At the rVV10 level, $\mathrm{Mo_{Te}}^{0}$ in orthorhombic W$_{3}$MoSe$_{6}$Te$_{2}$ [#44] (24 atoms per supercell) (remark: doubtful) shows a total magnetization of the cell of 0.362 Bohr magnetons and a highest spin magnetic moment among all atomic sites of 0.166 Bohr magnetons.
According to SevenNet-l3i5 (machine-learned potential), cubic Rh$_{2}$CoAl [#225] has a B$_{0}$ of 210 GPa.